Relaxed structures from a DFT study of one NO molecule in organosilicate glass (SiCOH) with one methyl group to each Si (modelled as Si22C22O33H66)

They can include metastable forms, forms that only their symmetry keeps from distorting, and reference structures, such as a clean host or a free molecule. Many lattices were held, and may come from another functional. Learned potentials proposed many of the starting structures, and made any amorphous part.

A cell of the film with one added NO (22 C, 66 H, 1 N, 34 O and 22 Si atoms, net moment 1 μB), relaxed in r2SCAN+rVV10:
145
Lattice="11.7805 -0.0868 0.4694 -0.0951 12.0112 -0.5051 0.4679 -0.5009 11.1745" pbc="T T T"
O 1.117 5.608 0.002
O 0.796 10.93 0.291
C 10.365 0.29 0.504
H 10.786 1.299 0.5
Si 2.651 5.643 0.569
H 7.835 9.289 0.662
Si 2.366 10.833 0.707
O 3.059 7.175 0.914
H 7.371 11.714 0.995
O 7.365 2.683 1.141
C 8.723 8.793 1.068
H 3.092 1.19 1.185
H 10.336 3.657 1.22
H 9.384 5.14 1.304
H 10.013 0.079 1.519
H 8.388 7.892 1.594
H 5.484 8.619 1.696
H 2.76 3.48 1.763
H 9.175 9.47 1.796
O 2.487 9.625 1.78
C 3.147 0.374 1.913
C 9.674 4.244 1.864
H 0.753 1.429 2.028
C 2.842 4.537 2.036
C 6.861 11.858 1.953
H 4.208 0.193 2.106
Si 3.131 8.188 2.2
H 6.146 0.559 2.28
H 6.433 10.902 2.271
Si 8.179 3.304 2.414
H 3.843 4.679 2.463
C 4.924 8.412 2.616
H 0.54 3.055 2.708
H 10.265 4.577 2.725
H 2.689 0.699 2.847
C 0.189 2.02 2.752
H 2.107 4.737 2.82
H 6.726 5.251 2.774
H 10.919 1.925 2.926
H 1.143 7.096 3.124
H 5.347 7.504 3.064
H 11.282 9.058 3.095
O 8.631 2.008 3.316
H 5.091 9.236 3.315
C 7.026 4.387 3.38
O 9.286 11.536 3.383
C 2.083 7.47 3.547
Si 8.107 0.523 3.717
H 6.122 3.838 3.666
H 9.77 8.491 3.828
H 2.583 6.634 4.045
C 10.668 9.09 4.003
H 3.427 11.099 4.235
H 7.489 4.756 4.301
H 1.829 8.205 4.31
H 4.721 0.376 4.547
Si 0.303 1.361 4.457
Si 10.289 10.831 4.461
O 11.67 11.683 4.492
H 7.635 9 4.712
H 11.232 8.614 4.81
O 1.788 1.565 5.074
H 0.682 4.98 5.112
H 4.126 4.964 5.117
O 7.356 0.628 5.16
C 4.08 -0.132 5.273
H 1.404 9.885 5.405
H 6.571 10.249 5.36
H 4.63 11.399 5.509
O 4.102 8.569 5.595
C 7.213 9.408 5.638
O 10.987 2.052 5.832
O 9.587 10.923 5.942
Si 2.918 1.026 6.108
C 1.103 4.995 6.124
C 4.56 5.039 6.119
H 5.494 5.605 6.054
H 6.583 8.631 6.073
O 6.219 2.783 6.151
H 1.764 5.864 6.191
H 1.698 4.087 6.255
H 7.771 6.548 6.324
N 3.595 7.908 6.411
C 1.03 9.743 6.423
Si 7.211 1.55 6.472
O 3.647 2.367 6.655
H 1.069 8.679 6.668
H 3.867 5.595 6.754
Si 8.562 9.96 6.772
Si 4.885 3.389 6.859
H 11.757 9.951 6.896
O 8.622 2.115 6.976
Si 10.209 2.345 7.221
H 8.238 5.18 7.335
O 9.431 8.708 7.315
O 2.212 0.284 7.372
C 7.992 6.245 7.354
O 10.381 3.927 7.55
O 6.516 0.658 7.638
O 10.831 6.52 7.616
Si 1.928 10.845 7.586
Si 11.518 5.052 7.81
H 7.088 6.378 7.954
Si 9.414 7.232 7.994
H 5.855 8.325 7.963
O 3.403 10.257 7.98
O 7.984 10.773 8.066
H 10.705 0.263 8.421
O 5.148 3.529 8.453
H 1.429 7.76 8.479
C 10.83 1.332 8.614
H 11.894 1.517 8.797
H 2.798 6.687 8.815
H 7.87 3.804 8.918
O 1.063 11.078 8.934
Si 6.978 -0.12 8.987
C 5.438 8.425 8.967
O 5.571 11.228 9.142
H 2.314 2.481 9.158
H 4.831 7.541 9.177
Si 4.5 9.995 9.16
C 1.945 7.204 9.266
O 12.029 4.887 9.355
H 10.281 1.575 9.528
H 3.329 1.104 9.6
O 9.358 7.411 9.609
H 6.279 8.429 9.671
C 3.051 2.123 9.882
Si 4.529 3.219 9.925
O 7.644 0.91 10.037
C 8.134 3.757 9.976
Si 0.805 5.985 10.044
H 2.333 7.92 9.995
H 9.226 3.722 10.05
H 7.798 4.693 10.44
O 11.235 9.133 10.384
O 4.137 4.665 10.565
O 3.731 9.972 10.578
Si 11.989 10.542 10.707
Si 7.318 2.327 10.794
O 5.7 2.531 10.82
Si 10.314 7.872 10.849
H 2.556 2.084 10.858
H 9.974 -0.228 11
O 11.319 6.642 11.227

A cell of the film (22 C, 66 H, 33 O and 22 Si atoms), relaxed in r2SCAN+rVV10:
143
Lattice="11.7805 -0.0868 0.4694 -0.0951 12.0112 -0.5051 0.4679 -0.5009 11.1745" pbc="T T T"
O 1.084 5.567 0.015
O 0.852 10.754 0.281
C 10.465 0.218 0.536
H 10.91 1.217 0.543
Si 2.558 5.672 0.711
H 7.901 9.33 0.695
Si 2.436 10.808 0.665
H 2.82 1.228 0.957
H 5.503 8.892 1.007
H 10.219 3.589 1.114
O 2.822 7.226 1.08
C 8.781 8.802 1.075
H 7.272 11.706 1.067
O 7.203 2.721 1.199
H 9.306 5.097 1.221
H 10.111 0.002 1.55
H 8.427 7.917 1.615
H 4.208 0.446 1.693
C 3.114 0.464 1.682
C 9.603 4.203 1.78
H 9.281 9.462 1.785
H 5.658 7.368 1.887
C 5.242 8.381 1.94
O 2.701 9.743 1.864
H 2.549 3.551 1.99
H 0.766 1.498 2.084
C 2.703 4.611 2.212
Si 3.405 8.3 2.168
H 6.081 0.573 2.39
Si 8.125 3.296 2.421
H 6.354 10.918 2.373
C 6.886 -0.149 2.544
H 10.246 4.535 2.603
H 3.721 4.71 2.608
H 2.768 0.765 2.674
C 0.152 2.037 2.807
H 0.439 3.092 2.79
H 5.739 8.9 2.766
H 10.89 1.885 2.959
H 2.005 4.899 3.004
H 6.765 5.283 2.95
H 11.266 9.049 3.093
O 8.618 1.988 3.281
O 9.244 11.533 3.434
C 7.064 4.376 3.49
Si 8.075 0.534 3.762
H 6.156 3.846 3.795
C 2.951 7.797 3.889
H 9.772 8.47 3.857
H 1.866 7.711 4.008
C 10.667 9.081 4.01
H 3.398 6.832 4.147
H 3.416 11.173 4.167
H 7.586 4.678 4.405
H 4.677 0.48 4.496
Si 0.275 1.354 4.502
Si 10.274 10.818 4.481
O 11.655 11.672 4.505
H 3.312 8.531 4.619
H 11.25 8.62 4.813
H 7.478 8.837 4.913
O 1.753 1.577 5.13
H 0.544 4.947 5.058
H 4.072 4.854 5.081
C 4.072 -0.072 5.221
O 7.336 0.71 5.205
H 6.637 10.336 5.332
H 1.349 9.883 5.372
H 4.657 11.441 5.414
C 7.128 9.453 5.751
O 10.939 2.012 5.88
H 5.447 5.568 5.942
C 1.034 4.991 6.038
H 1.684 5.871 6.043
O 9.583 10.885 5.965
Si 2.91 1.028 6.132
H 1.654 4.096 6.142
C 4.506 5.025 6.071
O 6.203 2.815 6.328
H 6.381 8.871 6.298
H 7.679 6.558 6.368
C 1.104 9.632 6.408
Si 7.187 1.559 6.566
H 3.818 5.659 6.637
H 1.355 8.58 6.571
O 3.626 2.358 6.725
Si 8.554 9.952 6.818
Si 4.821 3.432 6.935
H 11.801 9.648 6.999
O 8.607 2.086 7.087
Si 10.198 2.316 7.287
H 8.253 5.142 7.259
O 9.394 8.664 7.316
O 2.232 0.224 7.373
C 7.968 6.193 7.36
O 10.373 3.902 7.591
O 10.809 6.495 7.645
Si 1.974 10.77 7.563
O 6.506 0.609 7.696
Si 11.515 5.032 7.8
H 5.184 7.844 7.86
O 3.459 10.199 7.934
H 7.089 6.245 8.009
Si 9.381 7.193 8.005
O 8.062 10.791 8.13
H 10.722 0.242 8.485
O 4.99 3.691 8.528
H 1.468 7.728 8.49
C 10.85 1.312 8.673
H 11.917 1.499 8.838
H 2.836 6.645 8.829
H 7.744 3.777 8.937
C 5.368 8.251 8.859
O 1.135 10.991 8.934
Si 6.99 -0.166 9.042
H 6.451 8.351 8.994
Si 4.527 9.876 9.119
H 2.164 2.788 9.22
O 5.624 11.081 9.16
O 12.093 4.855 9.318
C 1.981 7.165 9.276
H 3.062 1.301 9.544
H 10.316 1.557 9.595
O 9.313 7.389 9.618
H 5.013 7.511 9.584
C 2.872 2.314 9.908
Si 4.423 3.302 10.005
C 8.019 3.73 9.993
Si 0.82 5.95 10.031
H 2.366 7.876 10.01
O 7.582 0.878 10.121
H 9.111 3.687 10.053
O 11.251 9.077 10.328
H 7.697 4.671 10.457
O 3.772 9.844 10.546
Si 12.052 10.446 10.699
Si 7.205 2.308 10.829
O 5.583 2.474 10.79
O 4.15 4.708 10.793
Si 10.315 7.839 10.826
H 2.37 2.245 10.88
H 10.069 -0.27 11.038
O 11.308 6.593 11.176

A cell of the film with one added NO (22 C, 66 H, 1 N, 34 O and 22 Si atoms, net moment 1 μB), relaxed in r2SCAN+rVV10:
145
Lattice="11.9226 0.101 -0.072 0.0994 11.7058 -0.0318 -0.0716 -0.0326 11.9666" pbc="T T T"
O 4.621 4.732 -0.011
O 2.239 3.625 0.138
O 0.782 1.411 0.25
O 6.161 0.169 0.359
Si 4.585 0.573 0.445
O 4.453 2.179 0.47
Si 3.739 3.613 0.773
Si 10.086 10.565 0.797
O 7.047 4.612 1.056
H 2.987 8.734 1.098
O 8.475 10.6 1.072
O 10.575 0.326 1.187
H 4.566 7.933 1.172
H 3.089 6.986 1.367
Si 11.789 1.348 1.513
H 8.385 2.035 1.461
H 8.076 7.478 1.504
H 11.975 9.203 1.521
C 3.558 7.947 1.604
H 10.479 8.274 1.64
Si 7.297 11.594 1.578
H 0.308 5.521 1.661
O 11.137 2.796 1.836
C 10.917 9.263 1.802
O 4.089 11.668 1.795
C 7.846 1.489 2.241
O 9.347 4.644 2.307
Si 7.819 5.182 2.36
C 7.768 7.02 2.447
H 7.024 2.129 2.578
C 3.72 3.953 2.58
C 0.126 5.269 2.711
H 6.75 7.358 2.664
O 6.404 10.841 2.735
Si 10.773 4.052 2.79
H 3.345 4.958 2.797
H 1.395 11.35 2.765
H 10.858 9.483 2.872
C 0.859 0.626 3.005
H 4.742 3.902 2.972
H 8.535 1.351 3.081
H 3.102 3.232 3.127
H 1.075 4.947 3.149
H 1.686 1.306 3.234
H 11.726 6.28 3.155
H 8.417 7.401 3.243
Si 4.846 11.153 3.158
Si 3.632 8.28 3.419
O 7.071 4.508 3.651
O 4.104 9.828 3.679
H 1.215 8.591 3.841
H 0.232 0.549 3.898
O 4.775 7.315 4.087
H 5.143 1.664 4.176
O 10.688 3.493 4.324
C 2.037 8.053 4.326
H 1.767 6.995 4.383
C 4.685 0.728 4.508
O 9.274 10.766 4.468
H 3.652 0.944 4.803
H 11.499 7.631 5.161
Si 7.195 4.788 5.252
H 5.224 0.388 5.399
H 9.753 7.348 5.382
H 2.122 8.427 5.354
N 8.617 10.915 5.418
O 6.733 6.315 5.549
Si 5.362 7.18 5.6
H 6.284 9.439 5.598
O 8.76 4.715 5.656
Si 10.127 3.853 5.808
H 5.15 3.584 5.905
C 10.691 7.585 5.896
H 0.154 11.371 6.039
H 6.58 2.545 6.062
H 9.114 1.661 6.231
C 6.204 3.564 6.201
H 1.911 11.261 6.173
C 5.733 8.835 6.328
O 4.246 6.343 6.446
H 10.591 8.575 6.352
O 11.18 4.828 6.58
H 4.815 9.376 6.585
C 1.003 11.578 6.699
C 9.805 2.318 6.772
H 0.961 0.956 6.881
H 10.71 1.748 6.994
Si 10.999 6.326 7.205
H 6.356 8.739 7.223
H 6.263 3.803 7.268
H 3.747 1.192 7.566
H 9.332 2.579 7.725
H 2.233 4.375 7.839
Si 3.91 6.154 8.027
O 0.987 9.065 7.959
H 3.854 3.692 8.067
O 0.433 6.51 8.134
O 9.735 6.306 8.24
H 8.264 11.306 8.172
H 4.824 11.556 8.155
Si 0.833 10.647 8.279
C 3.185 4.504 8.364
C 4.215 0.779 8.466
O 2.904 7.346 8.476
H 4.98 1.488 8.801
O 5.301 6.355 8.845
Si 1.348 7.697 8.763
O 11.302 11.024 8.886
O 9.912 8.795 9.047
O 7.6 7.562 9.19
C 8.492 11.299 9.242
O 2.009 11.04 9.332
H 2.997 4.397 9.438
Si 9.201 7.357 9.358
H 5.196 9.483 9.385
H 6.03 3.69 9.509
H 8.511 0.632 9.604
Si 10.013 10.327 9.597
Si 2.971 0.482 9.793
H 11.171 2.912 9.765
H 0.211 4.296 9.805
H 7.632 10.88 9.775
Si 6.154 7.279 9.876
H 7.716 3.885 10.019
O 2.168 1.862 10.097
C 5.317 8.861 10.277
C 11.774 3.589 10.379
C 6.702 3.658 10.371
C 1.135 7.895 10.582
H 4.32 8.686 10.691
H 6.699 2.64 10.776
H 0.136 8.236 10.864
H 1.851 8.645 10.934
C 9.621 6.739 11.042
H 5.891 9.437 11.011
H 11.121 4.023 11.144
H 1.348 6.956 11.106
O 3.808 11.659 11.117
Si 1.236 2.568 11.231
H 9.133 5.781 11.247
O 6.397 6.403 11.229
H 10.7 6.596 11.151
O 10.272 10.226 11.197
Si 6.147 4.855 11.66
H 9.291 7.449 11.806

A cell of the film with one added NO (22 C, 66 H, 1 N, 34 O and 22 Si atoms, net moment 1 μB), relaxed in r2SCAN+rVV10:
145
Lattice="11.9226 0.101 -0.072 0.0994 11.7058 -0.0318 -0.0716 -0.0326 11.9666" pbc="T T T"
O 4.614 4.735 -0.033
O 2.232 3.633 0.112
O 0.785 1.417 0.263
O 6.151 0.175 0.377
Si 4.574 0.578 0.461
O 4.441 2.185 0.462
Si 3.728 3.622 0.754
Si 10.069 10.584 0.794
O 7.023 4.622 1.067
H 3.012 8.772 1.108
O 8.464 10.613 1.101
O 10.559 0.347 1.168
H 4.588 7.966 1.187
H 3.107 7.021 1.362
Si 11.77 1.368 1.512
H 8.386 2.048 1.482
H 8.056 7.496 1.496
H 11.965 9.218 1.506
H 0.272 5.539 1.567
C 3.577 7.978 1.611
Si 7.286 11.611 1.598
H 10.463 8.3 1.66
O 11.113 2.82 1.811
C 10.91 9.289 1.799
O 4.08 11.69 1.819
C 7.838 1.505 2.258
O 9.332 4.672 2.299
Si 7.802 5.203 2.362
C 7.749 7.042 2.441
H 7.018 2.151 2.592
C 3.707 3.968 2.561
C 0.119 5.302 2.626
H 6.732 7.381 2.661
Si 10.769 4.089 2.756
H 3.342 4.978 2.774
O 6.394 10.865 2.76
H 1.363 11.382 2.795
H 10.868 9.528 2.867
C 0.812 0.654 3.026
H 4.728 3.91 2.955
H 1.079 4.984 3.041
H 8.52 1.36 3.103
H 3.082 3.255 3.108
H 11.736 6.321 3.066
H 8.401 7.425 3.235
Si 4.835 11.175 3.182
H 1.625 1.343 3.278
Si 3.635 8.297 3.429
O 7.063 4.533 3.659
O 4.096 9.847 3.703
H 1.213 8.597 3.839
H 0.162 0.567 3.902
O 4.776 7.331 4.1
H 5.124 1.688 4.196
O 10.718 3.554 4.298
C 2.034 8.055 4.321
H 1.767 6.994 4.36
C 4.668 0.751 4.53
N 9.513 10.893 4.747
H 3.633 0.965 4.82
H 11.52 7.546 5.146
Si 7.202 4.809 5.259
H 5.204 0.415 5.424
H 9.767 7.357 5.409
H 2.11 8.412 5.355
O 8.685 10.505 5.468
O 8.772 4.731 5.646
O 6.737 6.335 5.563
Si 5.359 7.19 5.615
H 6.236 9.469 5.633
Si 10.133 3.858 5.784
H 5.164 3.602 5.926
C 10.727 7.553 5.898
H 0.201 11.328 6.03
H 9.128 1.647 6.095
H 6.596 2.564 6.07
C 6.22 3.582 6.213
H 1.954 11.239 6.202
H 10.69 8.553 6.34
C 5.705 8.843 6.358
O 4.246 6.336 6.45
O 11.178 4.797 6.609
H 4.776 9.358 6.63
C 9.798 2.286 6.681
C 1.032 11.548 6.708
H 0.975 0.927 6.888
H 10.705 1.715 6.895
Si 11.004 6.301 7.221
H 6.337 8.75 7.246
H 6.287 3.821 7.28
H 3.762 1.172 7.587
H 9.305 2.502 7.635
H 2.251 4.349 7.837
Si 3.915 6.139 8.031
O 0.986 9.038 7.977
H 3.875 3.675 8.069
H 8.294 11.294 8.107
O 9.729 6.299 8.242
O 0.431 6.482 8.163
H 4.84 11.541 8.183
Si 0.844 10.623 8.29
C 3.201 4.483 8.365
C 4.224 0.761 8.49
O 2.904 7.321 8.492
H 4.983 1.475 8.832
O 5.309 6.347 8.846
Si 1.349 7.671 8.783
O 11.312 11.013 8.892
O 9.92 8.787 9.046
O 7.601 7.568 9.194
C 8.495 11.288 9.184
O 2.018 11.011 9.345
H 3.009 4.375 9.438
Si 9.201 7.353 9.36
H 5.175 9.473 9.376
H 8.497 0.623 9.545
H 6.061 3.692 9.507
Si 10.01 10.323 9.585
H 11.166 2.88 9.748
H 7.622 10.863 9.691
Si 2.971 0.461 9.808
H 0.2 4.268 9.779
Si 6.154 7.279 9.875
H 7.738 3.882 10.047
O 2.159 1.839 10.097
C 5.309 8.858 10.272
C 11.764 3.566 10.36
C 6.717 3.66 10.381
C 1.137 7.876 10.601
H 4.317 8.679 10.696
H 6.703 2.643 10.788
H 0.138 8.22 10.881
C 9.624 6.732 11.043
H 1.855 8.626 10.953
H 5.885 9.444 10.998
H 11.105 4.003 11.117
H 10.701 6.569 11.139
H 1.347 6.939 11.13
O 3.797 11.646 11.14
Si 1.229 2.561 11.223
O 6.398 6.408 11.23
O 10.227 10.24 11.191
H 9.122 5.783 11.253
Si 6.143 4.86 11.658
H 9.316 7.448 11.809

A cell of the film with one added NO (22 C, 66 H, 1 N, 34 O and 22 Si atoms, net moment 1 μB), relaxed in r2SCAN+rVV10:
145
Lattice="11.9226 0.101 -0.072 0.0994 11.7058 -0.0318 -0.0716 -0.0326 11.9666" pbc="T T T"
O 4.618 4.725 -0.033
O 2.236 3.624 0.121
O 0.761 1.426 0.247
O 6.168 0.19 0.357
Si 4.585 0.571 0.434
O 4.441 2.175 0.468
Si 3.734 3.613 0.759
Si 10.095 10.595 0.827
O 7.036 4.596 1.049
H 2.952 8.657 1.112
O 8.479 10.627 1.06
O 10.575 0.354 1.237
H 4.475 7.754 1.177
H 0.14 5.627 1.439
H 2.939 6.916 1.43
Si 11.781 1.399 1.523
H 8.399 2.043 1.536
H 8.015 7.491 1.496
C 3.48 7.847 1.629
H 11.951 9.228 1.646
Si 7.293 11.603 1.58
H 10.441 8.313 1.72
O 11.11 2.848 1.806
O 4.082 11.641 1.77
C 10.881 9.302 1.877
C 7.838 1.48 2.288
O 9.329 4.695 2.309
Si 7.788 5.193 2.353
C 7.696 7.03 2.435
C 0.111 5.361 2.502
H 7.016 2.118 2.629
C 3.724 3.946 2.565
H 6.669 7.35 2.632
Si 10.788 4.142 2.726
O 6.396 10.829 2.718
H 3.343 4.944 2.805
H 1.114 5.036 2.794
H 1.375 11.441 2.842
H 4.75 3.895 2.948
H 10.777 9.547 2.94
C 0.869 0.74 3.028
H 11.789 6.365 2.997
H 8.509 1.31 3.138
H 3.119 3.211 3.105
Si 4.833 11.115 3.132
H 1.717 1.413 3.193
H 8.322 7.424 3.243
Si 3.598 8.23 3.432
O 7.051 4.502 3.64
O 4.112 9.771 3.635
H 0.264 0.738 3.941
H 1.197 8.619 3.888
O 4.724 7.251 4.113
H 5.076 1.626 4.172
O 10.797 3.655 4.286
H 1.717 7.009 4.428
C 2.011 8.061 4.364
C 4.633 0.678 4.492
H 3.591 0.874 4.772
Si 7.189 4.758 5.243
H 11.5 7.521 5.16
H 5.163 0.345 5.391
H 9.749 7.302 5.409
H 2.117 8.434 5.39
N 1.881 4.505 5.484
O 2.11 3.364 5.576
O 8.761 4.69 5.627
O 6.711 6.275 5.563
Si 5.33 7.125 5.621
H 6.265 9.377 5.618
Si 10.147 3.86 5.764
H 9.295 1.556 5.937
H 5.162 3.529 5.907
C 10.7 7.528 5.904
H 6.598 2.496 6.016
H 0.185 11.331 6.023
C 6.221 3.509 6.184
H 1.94 11.202 6.172
H 10.639 8.537 6.324
C 5.689 8.786 6.34
O 4.233 6.268 6.479
C 9.857 2.238 6.584
H 4.768 9.334 6.568
O 11.143 4.787 6.659
C 1.031 11.536 6.686
H 1.004 0.915 6.856
H 10.79 1.742 6.865
Si 10.986 6.302 7.249
H 6.295 3.724 7.255
H 6.287 8.695 7.252
H 9.275 2.389 7.501
H 3.737 1.225 7.554
O 0.976 9.039 7.976
H 3.851 3.676 8.142
Si 3.924 6.144 8.074
H 4.824 11.586 8.12
H 2.224 4.374 8.161
O 0.422 6.485 8.175
H 8.308 11.308 8.2
O 9.718 6.322 8.277
Si 0.852 10.628 8.278
C 4.213 0.804 8.445
C 3.247 4.501 8.528
O 2.901 7.333 8.488
H 4.977 1.512 8.784
O 5.33 6.412 8.846
Si 1.345 7.677 8.785
O 11.333 11.032 8.902
O 9.951 8.802 9.097
O 7.618 7.619 9.249
O 2.043 11.017 9.313
C 8.529 11.303 9.272
Si 9.214 7.377 9.404
H 5.203 9.521 9.448
H 6.065 3.736 9.474
H 8.539 0.637 9.632
H 3.227 4.415 9.62
Si 10.055 10.339 9.633
H 11.188 2.929 9.713
Si 2.98 0.48 9.776
H 0.217 4.32 9.81
H 7.666 10.879 9.798
Si 6.164 7.314 9.908
H 7.739 3.893 10.031
O 2.152 1.844 10.09
C 5.318 8.884 10.33
C 11.774 3.595 10.357
C 6.713 3.677 10.352
C 1.149 7.881 10.605
H 6.684 2.651 10.737
H 4.318 8.701 10.733
H 0.149 8.209 10.899
H 1.858 8.644 10.946
H 11.102 4.005 11.118
C 9.64 6.739 11.08
H 1.383 6.948 11.131
H 5.885 9.449 11.078
O 3.827 11.661 11.094
Si 1.228 2.568 11.217
O 6.395 6.41 11.245
H 10.716 6.556 11.162
O 10.324 10.255 11.234
H 9.123 5.798 11.291
Si 6.146 4.856 11.651
H 9.356 7.456 11.855

A cell of the film with one added NO (22 C, 66 H, 1 N, 34 O and 22 Si atoms, net moment 1 μB), relaxed in r2SCAN+rVV10:
145
Lattice="11.9226 0.101 -0.072 0.0994 11.7058 -0.0318 -0.0716 -0.0326 11.9666" pbc="T T T"
O 4.631 4.729 -0.032
O 2.245 3.631 0.11
O 0.768 1.434 0.255
O 6.165 0.183 0.352
Si 4.585 0.571 0.428
O 4.448 2.176 0.449
Si 3.743 3.614 0.749
Si 10.092 10.595 0.822
O 7.052 4.602 1.052
H 2.942 8.672 1.126
O 8.476 10.623 1.063
O 10.57 0.358 1.217
H 4.475 7.786 1.186
H 2.949 6.931 1.442
Si 11.782 1.39 1.524
H 8.396 2.041 1.522
H 0.185 5.586 1.454
H 8.034 7.496 1.511
C 3.48 7.868 1.641
H 11.957 9.245 1.649
Si 7.29 11.602 1.577
H 10.456 8.317 1.716
O 11.117 2.837 1.83
O 4.081 11.655 1.77
C 10.886 9.309 1.876
C 7.836 1.482 2.277
O 9.342 4.695 2.323
Si 7.801 5.195 2.36
C 7.711 7.032 2.445
C 0.13 5.345 2.522
H 7.014 2.122 2.615
C 3.732 3.932 2.558
H 6.682 7.351 2.638
Si 10.796 4.134 2.745
O 6.392 10.835 2.719
H 3.365 4.932 2.807
H 1.126 5.026 2.842
H 1.391 11.414 2.8
H 4.757 3.866 2.941
H 10.776 9.553 2.939
C 0.861 0.698 3.021
H 11.796 6.363 2.989
H 8.506 1.316 3.127
H 3.117 3.199 3.089
Si 4.83 11.132 3.135
H 1.692 1.381 3.227
H 8.332 7.423 3.259
Si 3.603 8.249 3.444
O 7.059 4.504 3.644
O 4.102 9.796 3.647
H 0.246 0.646 3.926
H 1.207 8.641 3.93
O 4.742 7.281 4.117
H 5.094 1.643 4.166
O 10.801 3.651 4.307
H 1.72 7.013 4.419
C 2.022 8.064 4.383
C 4.638 0.702 4.489
H 3.597 0.91 4.761
Si 7.19 4.765 5.247
H 11.488 7.465 5.151
H 5.161 0.366 5.39
O 1.984 4.519 5.411
H 9.737 7.3 5.436
H 2.138 8.407 5.418
N 1.871 3.361 5.452
O 8.758 4.682 5.64
O 6.722 6.286 5.561
Si 5.35 7.15 5.623
H 6.309 9.394 5.619
Si 10.142 3.848 5.783
H 9.285 1.546 5.934
H 5.15 3.547 5.893
C 10.703 7.505 5.91
H 6.583 2.511 6.033
H 0.175 11.303 6.022
C 6.205 3.527 6.185
H 1.93 11.18 6.163
H 10.679 8.521 6.317
C 5.727 8.808 6.34
O 4.247 6.309 6.485
C 9.845 2.222 6.591
H 4.81 9.365 6.566
O 11.132 4.769 6.689
C 1.023 11.516 6.679
H 0.994 0.896 6.839
H 10.775 1.722 6.871
H 6.265 3.753 7.255
Si 10.98 6.288 7.266
H 6.322 8.712 7.253
H 3.729 1.21 7.548
H 9.258 2.364 7.505
O 0.971 9.029 7.987
H 3.851 3.679 8.071
H 2.223 4.377 8.097
Si 3.925 6.147 8.072
H 4.829 11.587 8.128
O 0.417 6.475 8.19
H 8.308 11.323 8.198
O 9.71 6.319 8.29
Si 0.848 10.619 8.278
C 4.209 0.802 8.444
C 3.243 4.493 8.475
O 2.895 7.323 8.505
H 4.965 1.521 8.778
Si 1.339 7.669 8.8
O 5.323 6.398 8.864
O 11.331 11.03 8.902
O 9.941 8.805 9.088
O 7.607 7.623 9.246
O 2.039 11.015 9.31
C 8.526 11.31 9.271
Si 9.203 7.383 9.407
H 5.176 9.51 9.443
H 6.064 3.732 9.485
H 8.539 0.642 9.637
H 3.214 4.373 9.564
Si 10.048 10.339 9.629
H 11.179 2.929 9.728
Si 2.975 0.478 9.774
H 0.215 4.316 9.807
H 7.661 10.886 9.792
Si 6.158 7.313 9.914
H 7.744 3.913 10.017
O 2.147 1.842 10.088
C 5.304 8.88 10.33
C 11.773 3.597 10.363
C 6.726 3.685 10.354
C 1.143 7.881 10.618
H 6.714 2.66 10.743
H 4.308 8.693 10.742
H 0.146 8.218 10.911
H 1.858 8.639 10.955
H 11.108 4.015 11.126
C 9.628 6.758 11.088
H 1.37 6.949 11.149
H 5.872 9.456 11.068
O 3.822 11.657 11.093
Si 1.23 2.572 11.218
H 10.705 6.59 11.178
O 10.314 10.246 11.23
H 9.123 5.81 11.299
O 6.404 6.418 11.254
Si 6.158 4.862 11.655
H 9.327 7.473 11.858
